* HCO* → CO* + H* on Al/Cu-terminated θ-CuAl2(101): rev-vdW-DF2 (remark: not checked against measurements; the surface itself rearranges) reaction energy (each species adsorbed separately) 0.29 eV
* 4H-SiC (space group P63mc), As on Si's site next to B on C's site, on the quasi-cubic site of C and the quasi-cubic site of Si, net spin 1 μB at charge +1 and 0 μB at charge 0: DFT (r2SCAN) (remark: one charge would lose its carrier to a band; such values missed their lab check) relaxation energy (charge +1, from the geometry of charge 0) 0.13 eV, Huang Rhys factor (charge +1, from the geometry of charge 0) 1.6, effective phonon energy (charge +1, along the +1/0 configuration coordinate) 44 meV, relaxation energy (charge 0, from the geometry of charge +1) 0.19 eV, Huang Rhys factor (charge 0, from the geometry of charge +1) 2.3, effective phonon energy (charge 0, along the +1/0 configuration coordinate) 66 meV
* hexagonal lanthanum sesquioxide, substitutional Sn impurity at the La site (Sn(La)), overall spin moment 1 μB when the defect charge is 0, 0 μB when it is -1: DFT (r2SCAN) (remark: one charge is never the lowest (negative U); such barriers missed their lab check, and real ones can be far lower) classical capture barrier from the configuration-coordinate curves (electron capture at charge 0) 0.29 eV, Marcus capture barrier (electron capture at charge 0) 0.26 eV
* O vacancy decorated with 2 F near the interface of Al2O3 on an Ga-terminated GaAs(001) substrate, 0.1 Å into the amorphous Al2O3 from interface 1, the upper cation-terminated (001) face of GaAs against Al2O3: DFT (r2SCAN) (remark: one site in one model; includes a wider rearrangement of the stack; a lower structure may be missing; not checked against measurements) binding energy (positive if bound) relative to 2 free F atoms (Fermi level at the VBM of GaAs) 8.16 eV, binding energy (positive if bound) relative to 2 free F atoms (Fermi level at mid-gap of GaAs) 9.01 eV, binding energy (positive if bound) relative to 2 free F atoms (Fermi level at the CBM of GaAs) 9.87 eV
* a-In-Ga-O (cation ratio In:Ga = 1:5), O atom (bonded to 1 In and 2 Ga; 3.87 Å from the defect) at interstitial H (charge -1; as H on metal; nearest metals Ga at 1.5 Å, Ga at 2.7 Å, Ga at 2.9 Å, In at 3.2 Å and Ga at 3.3 Å): DFT (r2SCAN) (remark: not checked against measurements; a learned potential made the glass; usually not the lowest form at this charge; includes a lasting rearrangement of the glass; without the cell's charged background, about 0.2 eV higher per unit of positive charge; with the core hole its sign may differ) initial-state O 1s binding-energy shift (relative to its element's mean in the defect-free film) 0.10 eV, initial-state O 1s binding-energy shift (relative to the same atom without the defect) 0.09 eV
* hydroxylated m-HfO2(-111) surface with 2.3 nm⁻² terminal and 2.3 nm⁻² bridging OH, reaction O-H* + O-SiH(NMe2)2* → (O)2SiH(NMe2)* + HNMe2 (later ligand exchange; following O-H* + SiH(NMe2)3 → O-SiH(NMe2)2* + HNMe2; the grafted Si is bonded to one O of the surface), periodic cell with a 1.31 nm² cross section: transition-state theory on HSE06-D3(BJ)//r²SCAN+rVV10 (remark: r2SCAN+rVV10 missed its lab check on barriers; a higher saddle may lie on the way; other bonds change too) log10 of the rate constant of crossing the barrier in s⁻¹ (100 °C) 2.0, log10 of the rate constant of crossing the barrier in s⁻¹ (200 °C) 4.5, log10 of the rate constant of crossing the barrier in s⁻¹ (300 °C) 6.1, log10 of the rate constant of crossing the barrier in s⁻¹ (400 °C) 7.3
* diamond-cubic Ge (space group Fd-3m), Sb on Ge's site next to a vacancy of Ge, at the measured lattice, charge -2, spin 1/2, about Cs symmetry, nucleus: Sb with 3 Ge at 2.64 to 2.65 Å, part of the defect, 3.37 Å from the atom with the most spin: r²SCAN on HSE06 geometries (remark: probably depends on the cell's size) quadrupole coupling eQVzz/h of ¹²¹Sb 162 MHz, net spin on the atom (in its Voronoi cell) 0.004 electrons
* dititanium nitride (space group P42/mnm, #136), Br at a vacancy trap on the Ti sublattice, 4 N and 5 Ti around the bromine atom: DFT (r2SCAN) (remark: not checked against measurements) binding energy of interstitial Br to the vacancy (positive if they attract, without zero-point energy) 3.53 eV, binding energy of interstitial Br to the vacancy (positive if they attract, with zero-point energy) 3.53 eV